PBEsol predicts that GaAlAs$_2$ (space group P$\bar{4}$m2) has a wavenumber of the lowest-lying optical phonon at the Brillouin zone centre (negative if imaginary) of 71.26 cm⁻¹.
PET-MAD-S 1.6 (machine-learned potential) gives Ge$_3$Si (space group P$\bar{4}$m2) (biaxial ε$_∥$ = -2%, (100) plane) a wavenumber of the lowest-lying optical phonon at the Brillouin zone centre (negative if imaginary) of 91.33 cm⁻¹.